{"formula": "monoclinic TaNbC2", "sg": "C2/m", "case": "(010) surface plane, thickness t = 6.3 Å", "xc": "SevenNet-l3i5 (machine-learned potential)", "surface energy per unit area [J/m^2]": 2.47}
{"formula": "tetragonal SnSi2Ge3", "sg": "I-4m2", "case": "Bi dopant on a Sn site (Bi_Sn), 1 of 5 replaced", "xc": "mBJ", "calculated widest gap in the density of states around E_F [eV]": 0.716, "calculated HOMO-LUMO energy gap ΔE_HL [eV]": 0.000}
{"formula": "monoclinic Li3Ga2AlO6", "sg": "C2/m", "xc": "MACE-MPA-0 (machine-learned potential)", "mean atomic volume [Å³ per atom]": 8.8}
{"formula": "orthorhombic In3AlNP3", "sg": "Amm2", "case": "neutral In-site vacancy (V_In) (next to 1 N), 32-atom simulation cell", "xc": "DFT-PBE", "largest displacement of a host atom [Å]": 0.756}
{"formula": "WNbSi4", "sg": "C2/m", "case": "neutral Si-on-W antisite, 36-atom cell, from the pure elements", "xc": "DFT-PBE", "formation energy E_f [eV]": 3.55}
{"formula": "Rh3CoNi2", "sg": "R32", "xc": "SevenNet-0 (machine-learned potential)", "G_VRH [GPa]": 68.99, "VRH Young's modulus [GPa]": 186.2, "max. Γ phonon freq. (computed cell) [cm⁻¹]": 274.6, "mixing energy relative to RhCo and RhNi in the P-6m2 structure [meV per atom]": 5.279}
{"formula": "SiO2", "sg": "Cc", "case": "(010) surface, 4.4 Å film", "xc": "HSE06@PBE", "ionization energy [eV]": 9.68, "experiment": "SiO2 (amorphous): ionisation energy = 9.4 eV"}
{"formula": "monoclinic In5Sn", "sg": "C2/m", "case": "(010) surface plane, thickness t = 3.4 Å", "xc": "DFT-PBEsol", "remark": "doubtful", "slab thickness between the outermost nuclei [Å]": 1.451}
{"formula": "orthorhombic NiGe", "case": "(010) surface plane, thickness t = 6.9 Å", "xc": "optB88-vdW", "vacuum work function [eV]": 4.59}
{"formula": "rhombohedral Au4Ag", "sg": "R-3m", "xc": "EAM (force field)", "remark": "without LO-TO splitting", "highest-frequency Γ mode without LO–TO splitting [cm⁻¹]": 141}
{"formula": "Pb2SSe", "sg": "R-3m", "case": "(11-20) surface, 10.6 Å film", "xc": "revPBE", "ionization energy [eV]": 4.21}
{"formula": "cubic NdO", "sg": "Fm-3m", "xc": "DFT-PBE", "remark": "doubtful", "DOS near E_F (about ±0.2 eV) [states/eV per atom]": 1.351, "spin polarization P close to the Fermi level [%]": 80.63}
{"formula": "Co2Ni2Cu", "case": "(001)-oriented film, slab thickness of about 12 Å, indexed in the ordered cell, Co atoms nearest the surface replaced with Ir", "xc": "DFT-PBEsol", "net spin moment [μ_B/atom]": 0.52}
{"formula": "rhombohedral Y2PdNiBi2", "sg": "R3m", "case": "neutral Bi-site vacancy (V_Bi) (4-fold site), 24-atom cell, chemical potentials of the pure elements", "xc": "MACE-MPA-0 (machine-learned potential)", "formation energy E_f [eV]": 3.27}
{"formula": "triclinic Ge3Si2", "sg": "P1", "case": "Sb dopant on a Ge site (Sb_Ge) (site 2 of 6), 1 of 18 replaced", "xc": "DFT-PBE", "remark": "doubtful: it includes the strain energy of another functional's geometry", "substitution energy E_sub [eV]": 0.88}
{"formula": "TaMoS2Se2", "case": "two-dimensional crystal", "xc": "DFT-PBE", "vacuum work function [eV]": 5.66}